Computed values

Within a collision-limit estimate on r²SCAN-D4//PBE0-D3(BJ), the gas-phase reaction HfI(OMe)3 → HfI(OMe)2 + OMe (remark: not checked against measurements) is found to have an upper limit of log10 k∞ (k∞ in s⁻¹) at 200 °C of -32.7, an upper limit of log10 k∞ (k∞ in s⁻¹) at 300 °C of -23.5 and an upper limit of log10 k∞ (k∞ in s⁻¹) at 400 °C of -17.1.
the gas-phase reaction CoCl2(OMe2) → CoCl2 + Me2O was studied in a collision-limit estimate on CCSD(T)//PBE0-D3(BJ) (remark: not checked against measurements), where its upper limit of log10 k∞ (k∞ in s⁻¹) at 200 °C equals 6.8, its upper limit of log10 k∞ (k∞ in s⁻¹) at 300 °C equals 8.5 and its upper limit of log10 k∞ (k∞ in s⁻¹) at 400 °C equals 9.7.
the gas-phase reaction Be(OiPr)2 → Be(OiPr) + OiPr was studied in a collision-limit estimate on CCSD(T)//PBE0-D3(BJ) (remark: not checked against measurements), where its upper limit of log10 k∞ (k∞ in s⁻¹) at 200 °C equals -38.6, its upper limit of log10 k∞ (k∞ in s⁻¹) at 300 °C equals -28.5 and its upper limit of log10 k∞ (k∞ in s⁻¹) at 400 °C equals -21.4.
the gas-phase reaction Li(OH) → Li + OH was studied in a collision-limit estimate on ωB97M-V//PBE0-D3(BJ) (remark: not checked against measurements), where its upper limit of log10 k∞ (k∞ in s⁻¹) at 200 °C equals -31.5, its upper limit of log10 k∞ (k∞ in s⁻¹) at 300 °C equals -23.2 and its upper limit of log10 k∞ (k∞ in s⁻¹) at 400 °C equals -17.4.